Simulation summary

At the LAK on r²SCAN geometries level, an In atom (bonded to 5 O; 3.70 Å from the defect) at an O vacancy (charge 0; the missing O was bonded to 2 In and 2 Zn; nearest metals Zn at 1.5 Å, Zn at 1.9 Å, In at 1.9 Å, In at 2.4 Å and Ga at 3.5 Å) in InGaZnO4 (amorphous, quench rate = 270 K/ps) (remark: such values missed their lab check, which had only other elements; a learned potential made the glass) shows a QCC C_Q for In-115 of -253 MHz.